DFT results

Q: What does HSE06 on r2SCAN geometries give for an O atom (bonded to 3 Zn; 3.74 Å from the defect) at interstitial H (charge -1; as a hydroxyl; nearest metals Ga at 2.4 Å, Zn at 2.4 Å, Zn at 2.5 Å, Zn at 2.6 Å and Zn at 2.7 Å) in amorphous Ga-Zn oxide (Ga:Zn = 1:2) (remark: such values missed their lab check; a learned potential made the glass; metals trap two of the electrons, and in HSE06 such forms are almost never as stable as charge +1)?
A: The quadrupole coupling C_Q of ¹⁷O is 4.84 MHz.